Calculated properties

* Au6Si2O7 (space group P2/c): r²SCAN ΔH_f -0.96 eV/atom
* FeNi4Zn3 (space group P4/mmm): BEEF-vdW ΔH_f -0.19 eV/atom
* C6H8N2O4 (space group P21/c): r2SCAN+D4 ΔH_f -0.46 eV/atom
* ScPd6Te (space group P4/mmm): r²SCAN ΔH_f -0.54 eV/atom
* ordered Ba0.5Sr0.5LiP (space group P-3m1): LDA ΔH_f -1.07 eV/atom
* Ni4BSi (space group P4/mmm): LAK (remark: doubtful: it includes the strain energy of another functional's geometry) ΔH_f -0.18 eV/atom
* Cd3S2Te (space group Cc): LDA (remark: doubtful: it includes the strain energy of another functional's geometry) ΔH_f -0.54 eV/atom
* Co4PdFe (space group Cm): MACE-MPA-0 (machine-learned potential) ΔH_f 0.07 eV/atom
* TiIr3SiGe (space group P-6m2): MACE-MPA-0 (machine-learned potential) ΔH_f -0.18 eV/atom
* TiV3Mn4 (space group C2/m): MS-B86bl (remark: doubtful: it includes the strain energy of another functional's geometry) ΔH_f -0.29 eV/atom
* ZnZrPd2 (space group P63/mmc): r²SCAN ΔH_f -0.69 eV/atom
* LiSc4Ru2 (space group R-3m): r²SCAN ΔH_f -0.36 eV/atom